Calculations on Ti₆InSn (P6̄m2, No. 187) with PW91 yield an electronic density of states near the Fermi level (within about 0.4 eV) of 1.169 states/eV per atom.